Q: What does r²SCAN+rVV10 give for a wurtzite Al0.67Sc0.33N(0001) film sandwiched between two W(110) electrodes under short-circuit boundary conditions (6 cation planes thick, ordered alloy with zigzag chains of the rarer cation, bcc W strained to fit the film, abrupt single-domain model, at the interface that the polarization points away from) (remark: not checked against measurements)?
A: The N(film)–W(electrode) contacts per unit interface area is 18.1 per nm², the minimum distance between N in the film and W in the electrode is 2.05 Å, the avg. contact length, film N to electrode W is 2.31 Å, the Al(film)–W(electrode) contacts per unit interface area is 18.1 per nm², the minimum distance between Al in the film and W in the electrode is 2.68 Å and the avg. contact length, film Al to electrode W is 3.05 Å.